Simulation summary

YZn<sub>3</sub>N<sub>3</sub> (space group P6<sub>3</sub>/mmc); DFT (PBEsol) (remark: without LO-TO splitting); highest phonon wavenumber at q = 0 (without LO–TO splitting): 613 cm^-1
Ag3TiF7 (space group R3m), +2% uniaxial strain along [11-20]; r2SCAN meta-GGA (remark: without LO-TO splitting); highest phonon wavenumber at q = 0 (without LO–TO splitting): 547 cm^-1
V<sub>3</sub>C (space group Cmcm); PET-OMat-S (machine-learned potential) (remark: without LO-TO splitting); highest phonon wavenumber at q = 0 (without LO–TO splitting): 574 cm^-1
ordered Hf<sub>0.5</sub>Zr<sub>0.5</sub>O<sub>2</sub> (space group Cmmm), at 6 GPa; DFT (PBEsol) (remark: without LO-TO splitting); highest phonon wavenumber at q = 0 (without LO–TO splitting): 815 cm^-1
TaNbVN<sub>3</sub> (space group Amm2); DFT (PBEsol) (remark: without LO-TO splitting); highest phonon wavenumber at q = 0 (without LO–TO splitting): 635 cm^-1
chalcopyrite ZnSnAs2 (space group I-42d), -0.5% biaxial strain in the (001) plane; PET-MAD-S 1.6 (machine-learned potential) (remark: without LO-TO splitting); highest phonon wavenumber at q = 0 (without LO–TO splitting): 239 cm^-1
AcScSO6 (space group P312); DFT (PBEsol) (remark: without LO-TO splitting); highest phonon wavenumber at q = 0 (without LO–TO splitting): 733 cm^-1
CrMn2Pt (space group P4/mmm); DFT (PBEsol) (remark: doubtful; without LO-TO splitting); highest phonon wavenumber at q = 0 (without LO–TO splitting): 277 cm^-1